DFT results

Q: What does hybrid DFT (HSE06) give for Ba2Bi2O7 (space group No. 74)?
A: The mean atomic volume is 16.2 Å^3/atom.

Q: What does hybrid DFT (HSE06) give for CaZnAl6 (space group No. 123)?
A: The mean atomic volume is 20.0 Å^3/atom.